Simulation summary

1. one N2 molecule on free-standing monolayer 1H-WS2 with two S vacancies, one in each face at the closest possible separation: r2SCAN+rVV10 (remark: r2SCAN+rVV10 missed its lab check on the few such cases measured; the molecule can also react with the sheet) adsorption energy (in its physisorption well, negative if bound) -0.149 eV